Simulation summary

HSE06 predicts that Mg6RhSn10SbO30 [Cm, #8] has an E_f of -1.86 eV per atom.
r²SCAN predicts that HgMo4S8 [Cmc21, #36] has an E_f of -0.88 eV per atom.
r²SCAN gives Na2CaGeO4 [Pmn21] an E_f of -2.25 eV per atom.
r2SCAN+rVV10 predicts that Zr6Ga2C3Bi2 [P-3m1, #164] has an E_f of -0.78 eV per atom.
r2SCAN+U predicts that FeTi3TaO10 [P42nm] has an E_f of -3.00 eV per atom.
r²SCAN predicts that Lu6Zr21C26 [I4mm, #107] has an E_f of -0.87 eV per atom.
HSEsol gives RbGe2SiP3 [Pmc21] an E_f of -0.28 eV per atom.
r²SCAN predicts that Hf2ON2 [Pnma, #62] has an E_f of -2.36 eV per atom.
r²SCAN predicts that BaZnSi [P-6m2, #187] has an E_f of -0.47 eV per atom.
r2SCAN+rVV10 gives Nb12Sb7Te21 [R3m] an E_f of -0.49 eV per atom.
r²SCAN gives Nb7Ru6B8 [P6/m, #175] an E_f of -0.67 eV per atom.
r2SCANh gives trirutile magnesium bismuthate an E_f of -1.35 eV per atom.
r²SCAN predicts that Pa3Pt [P42/mcm, #132] has an E_f of -0.19 eV per atom.
HSE06 gives Cu6Mg3As4S12 [R3, #146] an E_f of -0.57 eV per atom.
GGA-PBEsol predicts that Zr7VFeNi7As8 [Pm, #6] has an E_f of -0.88 eV per atom.
r²SCAN predicts that Ba2AlB4O9Cl [P42nm, #102] has an E_f of -2.94 eV per atom.